DFT results

rev-vdW-DF2 predicts that CH2NC(CH3)NCH2 adsorbed on Ni-terminated δ-Ni2Si(100) (axes b < a < c) (remark: this method missed its lab check) has a ΔE$_{form}$ with CH$_4$, NH$_3$ and H$_2$ gases as the energy reference of 4.23 eV.
HISS gives the fluorine-on-oxygen substitutional defect in Ga$_2$O$_3$ (amorphous) (on a threefold O site with Ga neighbors at 1.81, 1.87 and 1.92 Å in the pristine host, Fermi energy at the conduction band edge, with respect to ½F$_2$ and ½O$_2$) (remark: a learned potential made the glass; not checked against measurements; one site in one model) a formation energy in charge state +1 of 0.96 eV.
optB88-vdW//rev-vdW-DF2 predicts that dmap adsorbed on Ni/Si-terminated NiSi(111) precovered with 10.4 O per nm² (1.16 nm² cell, dmap: 1-dimethylamino-2-propoxide) (remark: the same calculation in rev-vdW-DF2 missed its lab check on clean surfaces; the surface itself rearranges; the layer rearranges into a lower form than its reference; the layer has a lower arrangement that the search missed; the search may have missed a lower arrangement of the layer; may include a further rebuilding of the surface) has an E$_{form}$ using CH$_4$, H$_2$O, NH$_3$ and H$_2$ gases as references of 1.74 eV and a change in adsorbate binding energy from the clean surface (positive = weakened, negative = strengthened) of -0.48 eV.
RPBE//rev-vdW-DF2 predicts that MoI2 adsorbed on Mo(110) precovered with 6.2 O per nm² (1.12 nm² cell) (remark: the same calculation in rev-vdW-DF2 missed its lab check on clean surfaces; the layer rearranges into a higher form than its reference, and a lower one may exist) has a formation energy relative to Mo(s), HI(g) and H$_2$(g) of -1.63 eV.
optB88-vdW//rev-vdW-DF2 predicts that CH$_2$CHCC adsorbed on IrAl(110) exposing both Al and Ir atoms (remark: the same calculation in rev-vdW-DF2 missed its lab check) has an energy of formation from CH$_4$(g) and H$_2$(g) of 5.28 eV.
rev-vdW-DF2 gives Co(CO)(NO) adsorbed on Al/Co-terminated CoAl(110) (remark: this method missed its lab check) an energy of formation from Co(s), CH$_4$(g), H$_2$O(g), NH$_3$(g) and H$_2$(g) of 3.00 eV.
RPBE//rev-vdW-DF2 gives CHCHCHCHCHO adsorbed on Co(0001) (remark: the same calculation in rev-vdW-DF2 missed its lab check) a ΔE$_{form}$ with CH$_4$, H$_2$O and H$_2$ gases as the energy reference of 7.35 eV.
rev-vdW-DF2 predicts that atomic H adsorbed on Rh(111) precovered with 13.9 F per nm² (1.01 nm² cell) (remark: this method missed its lab check on clean surfaces; an adsorbed atom has sunk below the surface) has a formation energy referenced to gas-phase H$_2$ of 0.37 eV and a change in adsorbate binding energy from the clean surface (positive = weakened, negative = strengthened) of 0.89 eV.